formula	symmetry	system	functional	remark	result
wurtzstannite Cu₂S₄SnZn	-	bismuth at the sulfur position (site 3 of 3), 1 of 16 replaced	DFT-r2SCAN	-	a-axis length 7.734 angstrom; lattice parameter b 6.670 angstrom; lattice parameter c 6.345 angstrom; ⟨dNN⟩ (dopant site, 4-fold coordination) 2.677 angstrom; change in average atomic volume 3.172 %
AgCu₆(010) surface	No. 71	3.5 Å thick film	DFT-PBEsol	-	calculated energy band gap 0.0 eV
MgNSr₃	No. 221	oxygen at the nitrogen position, 1 of 8 replaced	DFT-PBEsol	-	N(E) within ~0.4 eV of EF 0.792 states/eV per atom
CaFe₄O₁₂Sr₃	No. 38	-	r2SCAN+rVV10	-	N(E) within ~0.4 eV of EF 0.158 states/eV per atom; spin polarization ratio near the Fermi energy 3.46 %; max. atomic spin moment ms 3.258 μ_B
Al₂CoIr₂MnTi₂	No. 115	zinc at the manganese position, 1 of 4 replaced	r2SCAN+rVV10	doubtful	N(E) within ~0.4 eV of EF 0.336 states/eV per atom; spin polarization ratio near the Fermi energy 33.65 %; net magnetic moment of the simulation cell (spin only) 6.999 μ_B; max. atomic spin moment ms 3.698 μ_B
FeIr2Rh	I4/mmm	(100) surface, 3.8 Å film	DFT-r2SCAN	-	N(E) within ~0.2 eV of EF 1.207 states/eV per atom; spin polarization ratio near the Fermi energy -19.64 %; max. atomic spin moment ms 3.359 μ_B
BaIrZr	No. 129	-	DFT-r2SCAN	-	a-axis length 4.691 angstrom; lattice parameter c 7.710 angstrom; density 8.237 g/cc; average nearest-neighbor distance ⟨dNN⟩ 2.996 angstrom; closest atom–atom distance 2.687 angstrom
F₆FeY	No. 12	2D slab, layer count 2	HISS	-	calculated energy band gap 6.3 eV
D019 Fe₃Sn	No. 194	platinum at the tin position, 1 of 6 replaced	r2SCAN+rVV10	-	N(E) within ~0.4 eV of EF 0.572 states/eV per atom; spin polarization ratio near the Fermi energy -38.02 %; max. atomic spin moment ms 2.818 μ_B
BeTe₂Zn	No. 26	neutral zinc on the tellurium site (site 1 of 2), calculated in a cell of 32 atoms	DFT-PBEsol	doubtful: the result may have an error that comes from the set-up or the analysis	max. atomic spin moment ms 0.202 μ_B
CaPd3Au2	R-3m	(0001) surface, 14.0 Å film	DFT-PBEsol	-	N(E) within ~0.2 eV of EF 0.539 states/eV per atom
Ga₃HfZn₃	No. 166	-	MACE-MPA-0 (machine-learned potential)	-	heat of formation -0.2 eV per atom
BaBiLi(100) surface	No. 129	14.9 Å thick film	DFT (LDA)	-	electron affinity χ 2.3 eV
IrNb₈	No. 139	-	r2SCAN+SOC	-	volume 17 A^3/atom
BaSi₂	No. 166	-	BLYP	-	N(E) within ~0.4 eV of EF 0.331 states/eV per atom
AgCuHgSe₄Si	No. 82	gold at the mercury position, 1 of 4 replaced	SevenNet-l3i5 (machine-learned potential)	-	ΔE_sub 0.6 eV